DFT results

1. Sc3GaN4 [P-6m2]: DFT-HSE06 theoretical band gap 2.45 eV
2. Nb₂Mo₅ [I4/mmm, #139], uniaxial strain ε = +0.8% along [110]: DFT-r2SCAN theoretical band gap 0.00 eV
3. In₄Ga₂Se₅S [P3m1, #156], ε = +2.4% along [11̄00], all other strain components zero: TASK (remark: doubtful: a control may not isolate what it is meant to, or may not be quite as described) theoretical band gap 1.43 eV
4. Cu2In2S3Te [C2], at 4 GPa: PBE0 theoretical band gap 1.94 eV